DFT results

## zinc oxide
AMSET in r2SCAN results
μe at room temperature: 363 cm²/Vs
carrier mobility μ for holes at room temperature: 14 cm²/Vs
experiment: electron mobility 200 cm²/(V s) (adamantine, 300 K, Hall mobility), hole mobility 8 cm²/(V s) (298 K)